DFT (PBE) gives FeSi-type RuGe a unit-cell parameter a of 4.891 Å. As measured, it has a = 4.846 Å (FeSi type, x-ray diffraction).

AM05 predicts that a sheet of HfTiTe$_3$Se has a work function Φ of 4.84 eV.